DFT results

We ran r2SCAN on a neutral Ga vacancy (VGa) (next to 2 Ga) in Sr$_{3}$PdGa$_{3}$ (space group P$\bar{1}$) (28-site supercell) and found that its density of states within about 0.4 eV of the Fermi level is 0.662 states/eV per atom. When V$_{2}$Ru (space group Cmcm) is calculated with MACE-MPA-0 (machine-learned potential) (remark: without LO-TO splitting), the highest zone-center phonon is 258 cm-1. We ran PBEsol on Mg4As7P (space group P1) and found that its static dielectric constant is 11. When the PdAu$_{2}$ (11$\bar{2}$0) surface (space group R$\bar{3}$m) (8.5 Å thick) is calculated with LDA (remark: doubtful: it includes the strain energy of another functional's geometry), the surface energy is 1.9 J/m2. When the BaIrNiCu (11$\bar{2}$0) surface (space group R3m) (4.2 Å thick) is calculated with PBEsol+SOC, the magnetic moment is 0.1 μB/atom. When the Ni$_{5}$As$_{2}$ (010) surface (space group Ibam) (11.2 Å thick) is calculated with PBEsol, the density of states within about 0.2 eV of the Fermi level is 0.680 states/eV per atom. When V2WFe (space group Fm-3m) is calculated with PBEsol, the density of states within about 0.2 eV of the Fermi level is 0.610 states/eV per atom, the mean Fermi velocity is 2.534 10⁵ m/s, the shear modulus (Hill average) is 120.1 GPa, the Young's modulus (Hill average) is 311.6 GPa, the elastic constant C11 is 470.7 GPa and the elastic constant C12 is 149.1 GPa. We ran HISS on a neutral Co vacancy (next to 4 Co, 4 Rh and 4 W) in TiWRh3Co3 (space group P-4m2) (32-atom cell) and found that its density of states within about 0.4 eV of the Fermi level is 0.333 states/eV per atom. When the dinickel boride (001) surface (space group Pnma) (6.2 Å thick) is calculated with PET-OMat-S (machine-learned potential), the surface energy is 2.2 J/m2. We ran MS0 on Na at the In position (NaIn) (6-fold site) in In$_{3}$Se$_{4}$ (space group R$\bar{3}$m) (substituted fraction x = 1/12) (remark: doubtful: it includes the strain energy of another functional's geometry) and found that its substitution energy is -1.5 eV. We ran PET-OMat-S (machine-learned potential) on Hg at the Cd position (HgCd) (site 2 of 4) in Cd$_{4}$Zn$_{2}$S$_{3}$Te$_{3}$ (space group P3m1) (substituted fraction x = 1/12) and found that its substitution energy is 0.9 eV. We ran WC on the (11-20) surface of Y2InP (space group R-3m) (7.7 Å film) and found that its work function is 3.1 eV. When ScZr$_{5}$N$_{6}$ (space group C2/m) is calculated with SevenNet-l3i5 (machine-learned potential), the formation energy is -1.8 eV/atom. We ran BLYP on the V$_{2}$Mo$_{13}$ (010) surface (space group P$\bar{1}$) (12.7 Å thick) and found that its work function is 3.4 eV. When a neutral Ti vacancy (VTi) (site 4 of 4) in Ti$_{4}$WAl$_{2}$C$_{3}$ (space group R3m) (40-site supercell) is calculated with HISS, the density of states within about 0.4 eV of the Fermi level is 0.272 states/eV per atom. When a neutral Ni vacancy (VNi) in Co$_{2}$PdNi (space group P$\bar{6}$m2) (36-atom supercell, referenced to the pure elements) is calculated with PBEsol, the formation energy is 2.1 eV. We ran PET-OMat-S (machine-learned potential) on SrNiGeN (space group P4/nmm) and found that its bulk modulus is 93 GPa. When the (010) surface of Ca2Zn3Ge (space group Pmc21) (7.7 Å film) is calculated with r2SCAN, the surface energy is 1.0 J/m2. We ran SevenNet-l3i5 (machine-learned potential) on V$_{8}$CrW$_{3}$ (space group C2/m) and found that its bulk modulus is 247 GPa. We ran r2SCAN on AuTlBr$_{4}$ (space group C2/m) (remark: doubtful) and found that its hole mass (harmonic mean over directions) is 1.228 m_e. We ran HSE12s on a (001) film of NbGe (about 10 Å thick, with Ta for the outermost Nb) and found that its computed band gap is 0.0 eV. We ran r2SCAN on Bi substituting for Te in AgHg2InTe4 (space group I-42m) (1 in 16) and found that its lattice constant a is 6.552 Å, its lattice constant c is 13.02 Å, its mean distance from the doped site to its 4 nearest neighbours is 2.853 Å and its change in volume per atom is 0.161 %. We ran PET-OMat-S (machine-learned potential) on Fe$_{4}$Co$_{4}$Ni$_{5}$ (space group I4/m) and found that its bulk modulus is 184 GPa. When the VTa$_{2}$NbC$_{4}$ (11$\bar{2}$0) surface (space group R$\bar{3}$m) (6.2 Å thick) is calculated with r2SCAN+SOC, the density of states within about 0.2 eV of the Fermi level is 0.463 states/eV per atom.